DFT results

| crystal | symmetry | system | functional | remark | result |
|---|---|---|---|---|---|
| monoclinic HfTaS3Se | Pm | nanosheet, 1 layer | r2SCAN+D3(BJ) | - | energy of cleavage 0.40 J/m² |
| hexagonal Ti4InBiN2 | P-6m2 | neutral bismuth-on-titanium antisite (Bi_Ti) (site 2 of 2), 32-atom cell, from the pure elements | PBEsol | - | defect formation enthalpy ΔHf 4.96 eV |
| hexagonal NbAu2 | P6/mmm | palladium replacing gold (Pd_Au), 1 in 18 | r2SCAN | - | lattice parameter along the a axis 4.652 Å; c-axis lattice parameter 2.739 Å; doped-site bond distance d_avg, averaged over the 11 nearest neighbours 2.848 Å; volume change per atom -0.580 % |
| tetragonal CrAl | P4/nmm | neutral hydrogen at an interstitial site (H_i), 32-atom cell | r2SCAN | - | largest host-atom relaxation distance 0.077 Å |
| rhombohedral Ba2LaTaO6 | R-3 | magnesium replacing barium (Mg_Ba), 25% Mg | HSE06 | - | theoretical widest band gap in the vicinity of the Fermi level 5.125 eV; theoretical E_gap (HOMO-LUMO) 5.125 eV |
| Pt2Cu13 | P-1 | (100) surface, 10.6 Å film | r2SCAN | - | E_vac − EF 4.54 eV |
| rhombohedral Cd4HgSe5 | R3m | (11-20) face, 8.6 Å film | LDA | - | IP 5.90 eV |
| rhombohedral W5Mo2 | R-3m | neutral vacancy on the tungsten sublattice (V_W) (next to 4 Mo and 4 W), 28-atom cell | r2SCAN | - | DOS near EF (about ±0.4 eV) 0.487 states/eV per atom |
| monoclinic TaW4Mo | P21/m | - | PBEsol | - | formation energy -0.08 eV atom⁻¹ |
| rhombohedral PtNi2Sn4 | R-3m | (10-11) face, 10.7 Å film | HISS | - | E_vac − EF 4.61 eV |
| Ti2Sn2SSe7 | Cm | sheet, 1 layer | r2SCAN+D3(BJ) | - | DOS near EF (about ±0.2 eV) 0.169 states/eV per atom |
| tetragonal MgLaPt | P4/nmm | gold replacing platinum (Au_Pt), 1 in 8 | optB88-vdW | doubtful: it includes the strain energy of another functional's geometry | ΔE_sub 0.90 eV |